At the r2SCAN+rVV10 level, a freestanding (001)-oriented monoclinic Hf0.5Zr0.5O2 (P21/c) thin film with a thickness of 8 cation layers (Hf and Zr on alternate atomic planes, top and bottom surfaces each with 2 × (2 F in place of one O) per 27 Å² cell) (remark: not checked against measurements) shows an interlayer relaxation between cation layers 1 and 2 relative to the bulk (numbered from the surface with the higher vacuum level) of 1.3 %, an interlayer relaxation between cation layers 2 and 3 relative to the bulk (numbered from the surface with the higher vacuum level) of -0.2 %, an interlayer relaxation between cation layers 3 and 4 relative to the bulk (numbered from the surface with the higher vacuum level) of -0.1 %, an interlayer relaxation between cation layers 4 and 5 relative to the bulk (numbered from the surface with the higher vacuum level) of -0.1 %, an interlayer relaxation between cation layers 5 and 6 relative to the bulk (numbered from the surface with the higher vacuum level) of -0.1 % and an interlayer relaxation between cation layers 6 and 7 relative to the bulk (numbered from the surface with the higher vacuum level) of -0.3 %.
According to r2SCAN+rVV10, a free-standing (110) film of 8 cation layers cut from monoclinic (P21/c) ZrO2 (with 1 × (O added as a peroxide) on each face per 39 Å² cell) (remark: not checked against measurements) has an expansion (+) or contraction (−) of the 1–2 cation layer spacing relative to bulk (numbering starts at the outermost layer, both faces averaged) of -18.1 %, an expansion (+) or contraction (−) of the 2–3 cation layer spacing relative to bulk (numbering starts at the outermost layer, both faces averaged) of 7.5 %, an expansion (+) or contraction (−) of the 3–4 cation layer spacing relative to bulk (numbering starts at the outermost layer, both faces averaged) of -4.5 % and an expansion (+) or contraction (−) of the 4–5 cation layer spacing relative to bulk (numbering starts at the outermost layer, both faces averaged) of 2.8 %.
At the r2SCAN+rVV10 level, a c-HfO2 (111) slab in vacuum (Fm-3m, 5 cation layers) (at +3% biaxial strain, bare, held to its symmetry) (remark: this method missed its lab check; keeps its phase only while its symmetry is held) shows an expansion (+) or contraction (−) of the 1–2 cation layer spacing relative to bulk (numbering starts at the outermost layer, both faces averaged) of -1.6 % and an expansion (+) or contraction (−) of the 2–3 cation layer spacing relative to bulk (numbering starts at the outermost layer, both faces averaged) of 0.3 %.